Crystal  Case  Method  Remark  Result
gaseous c-C4HF7  name: heptafluorocyclobutane  binary-encounter-Bethe (BEB) theory on G0W0 levels//ωB97X-D3(BJ)  this method missed its lab check  peak total electron-impact ionization cross section 14.2 Å²
gaseous BMe2(NEt2)  name: (diethylamino)dimethylborane  binary-encounter-Bethe (BEB) theory on Hartree-Fock orbitals with an ωB97M-V threshold  this method missed its lab check  peak total electron-impact ionization cross section 20.4 Å²
gaseous Ga(vinyl)  name: vinylgallium  binary-encounter-Bethe (BEB) theory on Hartree-Fock orbitals with an ωB97M-V threshold  this method missed its lab check  peak total electron-impact ionization cross section 8.55 Å²
gaseous Hf(NCO)  name: (isocyanato)hafnium  binary-encounter-Bethe (BEB) theory on G0W0 levels//ωB97X-D3(BJ)  not checked against measurements  peak total electron-impact ionization cross section 11.0 Å²; electron energy at the peak of the ionization cross section 64 eV